Task: estimate the DFT (LDA) result for ordered W0.5Mo0.5O3 (space group P4mm) ((001) plane strained biaxially by +1%).
Answer: energy difference ΔE with respect to the unstrained lattice 4.070 meV per atom and average in-plane stress (σxx + σyy)/2 (tensile > 0) 4.615 GPa

Q: What does DFT-PBEsol give for Hf5AlSiC3 (space group R3m) (+1% biaxial strain in the (0001) plane)?
A: The calculated Eg is 0.00 eV.